Calculated properties

At the PBEsol, with the gap widened to HSE06's level, chalcopyrite copper gallium sulfide [I-42d] (carriers: both) shows an optical dielectric constant ε∞ with the gap opened to match HSE06 of 6.8 and an ε_static (Eg widened to the HSE06 value) of 9.2.

According to PBEsol, with the gap widened to HSE06's, ZnPtS2 [P42/mmc] (carriers: both) has an optical dielectric constant ε∞ with the gap opened to match HSE06 of 7.7 and an ε_static (Eg widened to the HSE06 value) of 9.1.

At the PBEsol, with the gap widened to HSE06's level, MgBe3Te4 [I-42m] (carriers: holes) shows an optical dielectric constant ε∞ with the gap opened to match HSE06 of 6.3 and an ε_static (Eg widened to the HSE06 value) of 8.2.

At the PBEsol, with the gap widened to HSE06's level, InGa3N4 [Pmn2_1] shows an optical dielectric constant ε∞ with the gap opened to match HSE06 of 5.6 and an ε_static (Eg widened to the HSE06 value) of 10.6.

At the PBEsol, with the gap widened to HSE06's level, LiAsO3 (lithium metaarsenate) [R3c] (carriers: electrons) shows an optical dielectric constant ε∞ with the gap opened to match HSE06 of 4.2 and an ε_static (Eg widened to the HSE06 value) of 17.5.

According to PBEsol, with the gap widened to HSE06's, chalcopyrite BeSiAs2 [I-42d] (carriers: holes) has an optical dielectric constant ε∞ with the gap opened to match HSE06 of 9.5 and an ε_static (Eg widened to the HSE06 value) of 10.5.

At the PBEsol, with the gap widened to HSE06's level, Cd2Si2AsP3 [C2] (carriers: holes) shows an optical dielectric constant ε∞ with the gap opened to match HSE06 of 10.0 and an ε_static (Eg widened to the HSE06 value) of 12.5.

According to PBEsol, with the gap widened to HSE06's, ZnBe3Se4 [Pmn2_1] (carriers: holes) has an optical dielectric constant ε∞ with the gap opened to match HSE06 of 5.7 and an ε_static (Eg widened to the HSE06 value) of 7.7.

At the PBEsol, with the gap widened to HSE06's level, MoO3 (molybdenum trioxide) [Ama2] (carriers: holes) shows an optical dielectric constant ε∞ with the gap opened to match HSE06 of 4.9 and an ε_static (Eg widened to the HSE06 value) of 20.8.

According to PBEsol, with the gap widened to HSE06's, WTeSe [P-6m2] (carriers: holes) has an optical dielectric constant ε∞ with the gap opened to match HSE06 of 14.7 and an ε_static (Eg widened to the HSE06 value) of 15.3.

According to PBEsol, with the gap widened to HSE06's, Cd2InAsS2 [Imm2] (carriers: electrons) has an optical dielectric constant ε∞ with the gap opened to match HSE06 of 7.2 and an ε_static (Eg widened to the HSE06 value) of 11.4.

At the PBEsol, with the gap widened to HSE06's level, Cd4TeSeS2 [I-42m] shows an optical dielectric constant ε∞ with the gap opened to match HSE06 of 6.2 and an ε_static (Eg widened to the HSE06 value) of 9.9.

According to PBEsol, with the gap widened to HSE06's, cubic Th3P4-type titanium(IV) nitride (carriers: electrons) has an optical dielectric constant ε∞ with the gap opened to match HSE06 of 16.0 and an ε_static (Eg widened to the HSE06 value) of 70.7.

According to PBEsol, with the gap widened to HSE06's, sulvanite-type Cu3TaSe4 [P-43m] (carriers: holes) has an optical dielectric constant ε∞ with the gap opened to match HSE06 of 5.9 and an ε_static (Eg widened to the HSE06 value) of 6.2.

According to PBEsol, with the gap widened to HSE06's, anatase titanium dioxide has an optical dielectric constant ε∞ with the gap opened to match HSE06 of 5.4 and an ε_static (Eg widened to the HSE06 value) of 52.6.

According to PBEsol, with the gap widened to HSE06's, LiTaCoGa [F-43m] (carriers: electrons) has an optical dielectric constant ε∞ with the gap opened to match HSE06 of 19.7 and an ε_static (Eg widened to the HSE06 value) of 33.8.

At the PBEsol, with the gap widened to HSE06's level, MgHfN2 [R-3m] (carriers: holes) shows an optical dielectric constant ε∞ with the gap opened to match HSE06 of 7.0 and an ε_static (Eg widened to the HSE06 value) of 52.3.

At the PBEsol, with the gap widened to HSE06's level, GeSiC2 [P3m1] (carriers: holes) shows an optical dielectric constant ε∞ with the gap opened to match HSE06 of 6.9 and an ε_static (Eg widened to the HSE06 value) of 10.1.

At the PBEsol, with the gap widened to HSE06's level, delafossite silver aluminate [R-3m] (carriers: electrons) shows an optical dielectric constant ε∞ with the gap opened to match HSE06 of 5.1 and an ε_static (Eg widened to the HSE06 value) of 9.7.

At the PBEsol, with the gap widened to HSE06's level, GaAlN2 [Pmc21] (carriers: holes) shows an optical dielectric constant ε∞ with the gap opened to match HSE06 of 4.6 and an ε_static (Eg widened to the HSE06 value) of 8.8.

At the PBEsol, with the gap widened to HSE06's level, AlSi7C7N [R3m] (carriers: electrons) shows an optical dielectric constant ε∞ with the gap opened to match HSE06 of 6.1 and an ε_static (Eg widened to the HSE06 value) of 9.8.

According to PBEsol, with the gap widened to HSE06's, Cu2AuTaTe4 [P-42m] (carriers: holes) has an optical dielectric constant ε∞ with the gap opened to match HSE06 of 9.0 and an ε_static (Eg widened to the HSE06 value) of 9.6.

At the PBEsol, with the gap widened to HSE06's level, CuAlS2 [Pna21] shows an optical dielectric constant ε∞ with the gap opened to match HSE06 of 5.6 and an ε_static (Eg widened to the HSE06 value) of 7.5.

According to PBEsol, with the gap widened to HSE06's, Ga2AlP3 [P63mc] (carriers: holes) has an optical dielectric constant ε∞ with the gap opened to match HSE06 of 9.0 and an ε_static (Eg widened to the HSE06 value) of 11.2.

According to PBEsol, with the gap widened to HSE06's, α-SnS [Pnma] (carriers: electrons) has an optical dielectric constant ε∞ with the gap opened to match HSE06 of 11.7 and an ε_static (Eg widened to the HSE06 value) of 24.3.

At the PBEsol, with the gap widened to HSE06's level, CdZnSi2As2P2 [P1] (carriers: holes) shows an optical dielectric constant ε∞ with the gap opened to match HSE06 of 10.5 and an ε_static (Eg widened to the HSE06 value) of 12.6.

According to PBEsol, with the gap widened to HSE06's, CdZnTe2 [I-42d] has an optical dielectric constant ε∞ with the gap opened to match HSE06 of 7.3 and an ε_static (Eg widened to the HSE06 value) of 9.8.

According to PBEsol, with the gap widened to HSE06's, Ga2SiTe [I-42d] (carriers: holes) has an optical dielectric constant ε∞ with the gap opened to match HSE06 of 12.1 and an ε_static (Eg widened to the HSE06 value) of 14.1.

According to PBEsol, with the gap widened to HSE06's, BaSrHgSn [P4/nmm] (carriers: holes) has an optical dielectric constant ε∞ with the gap opened to match HSE06 of 41.2 and an ε_static (Eg widened to the HSE06 value) of 64.3.

At the PBEsol, with the gap widened to HSE06's level, CdSiP2 [I-42d] (carriers: holes) shows an optical dielectric constant ε∞ with the gap opened to match HSE06 of 9.5 and an ε_static (Eg widened to the HSE06 value) of 12.0.

At the PBEsol, with the gap widened to HSE06's level, In7AlP8 [F-43m] shows an optical dielectric constant ε∞ with the gap opened to match HSE06 of 9.0 and an ε_static (Eg widened to the HSE06 value) of 11.8.

At the PBEsol, with the gap widened to HSE06's level, SrZn2O3 [Immm] shows an optical dielectric constant ε∞ with the gap opened to match HSE06 of 4.0 and an ε_static (Eg widened to the HSE06 value) of 27.3.